Simulation summary

Ba2Mg6Sn3 (space group P31m), Cd dopant on a Mg site (7-fold site), 1 in 18
functional: DFT-HSE06
density of states within about 0.4 eV of the Fermi level: 0.296 states/eV per atom

GeTe (space group Fmmm)
functional: optB88-vdW
density of states within about 0.4 eV of the Fermi level: 0.279 states/eV per atom

Ti2CrIr (space group Fm-3m)
functional: r²SCAN+SOC
density of states within about 0.4 eV of the Fermi level: 0.649 states/eV per atom
largest spin moment on one atom: 1.766 μB
largest orbital moment on one atom, in size: 0.026 μB

Mg13Co (space group C2/m), neutral Mg vacancy (site 1 of 5), 28-atom cell
functional: DFT (LDA)
density of states within about 0.4 eV of the Fermi level: 0.450 states/eV per atom

Ba6Os2N6O (space group R-3), neutral H interstitial, 30-atom cell
functional: DFT-PBEsol
remark: doubtful
density of states within about 0.4 eV of the Fermi level: 0.507 states/eV per atom

Nb3WMo4 (space group P4/mmm), neutral Nb vacancy (site 1 of 2), 32-atom cell
functional: DFT-HSE06
density of states within about 0.4 eV of the Fermi level: 0.547 states/eV per atom

Ba4BiSe2 (space group I4_1/amd), neutral Se vacancy, 28-atom cell
functional: r²SCAN+SOC
remark: doubtful: the average over energy may be far from the value at the Fermi level itself, and can even change the other way
density of states within about 0.4 eV of the Fermi level: 0.727 states/eV per atom

PtNi2Sn4 (space group R-3m), neutral native Sn interstitial, 28-atom cell
functional: DFT-PBEsol
density of states within about 0.4 eV of the Fermi level: 0.365 states/eV per atom

IrNiSi (space group F-43m), Sb dopant on a Si site, 1 in 8
functional: SOGGA
density of states within about 0.4 eV of the Fermi level: 0.397 states/eV per atom

Zr5RuSb3 (space group P6_3/mcm), neutral Ru vacancy, 36-atom cell
functional: DFT-PBEsol
density of states within about 0.4 eV of the Fermi level: 0.731 states/eV per atom

hexagonal Fe3Ge, Ni dopant on a Fe site, 8.33% Ni
functional: WC
density of states within about 0.4 eV of the Fermi level: 0.775 states/eV per atom
spin polarisation near the Fermi level: -28.62 %
net spin moment of the cell: 25.07 μB
largest spin moment on one atom: 2.357 μB

L10 VRh, Zr dopant on a vanadium site, 1 in 16
functional: vdW-DF3-opt2
density of states within about 0.4 eV of the Fermi level: 1.086 states/eV per atom

ZrRuAl (space group Cmcm)
functional: r²SCAN-L
density of states within about 0.4 eV of the Fermi level: 0.581 states/eV per atom

Si5C (space group Cmc2_1)
functional: DFT-PBEsol
density of states within about 0.4 eV of the Fermi level: 0.105 states/eV per atom

Pt3Bi2Se2 (space group I213), Sn substituting for Pt, 1 in 12
functional: AM05
density of states within about 0.4 eV of the Fermi level: 0.321 states/eV per atom

Mg3Rh2PdIn3 (space group P-62m), Cu dopant on a Rh site, 1 in 6
functional: DFT-r2SCAN
density of states within about 0.4 eV of the Fermi level: 0.410 states/eV per atom